Simulation summary

* Ir(111), with a quarter layer of O in fcc hollows (2×2), N atom (in C4H11NSi; bonded to 2 C and Si, and to Ir of the surface) of reacted SiH3(NEt2) (split into C4H11NSi (on Ir and O), OH (with O from the slab, with no bond to the surface) and H (on Ir)), coverage 0.98 per nm²: r2SCAN ΔSCF on r2SCAN+rVV10 geometries (remark: its lab check passed, but had no case like this; other products may be lower) E_B(N 1s) (E_F = 0, calibrated to one experimental line) 398.38 eV
* bare GaAs(110), N atom (bonded to 2 C and Sn, and to Ga of the surface) of intact adsorbed Sn(NMe2)4, coverage 0.74 per nm²: r2SCAN ΔSCF on r2SCAN+rVV10 geometries (remark: its lab check passed, but had no case like this; partly dissociated, with a bond stretched by over 18%) E_B(N 1s) (adsorbate-free surface E_vac = 0, calibrated to one experimental line) 403.73 eV